{"compound": "gaseous AlCl2(NHMe)", "system": "name: dichloro(methylamido)aluminium", "method": "binary-encounter-Bethe (BEB) theory on Hartree-Fock orbitals with an ωB97M-V threshold", "remark": "not checked against measurements", "total electron impact ionisation cross-section at 70 eV [Å²]": 13.6, "total electron impact ionisation cross-section at 100 eV [Å²]": 13.1, "total electron impact ionisation cross-section at 200 eV [Å²]": 10.2, "total electron impact ionisation cross-section at 500 eV [Å²]": 5.91, "total electron impact ionisation cross-section at 1000 eV [Å²]": 3.56}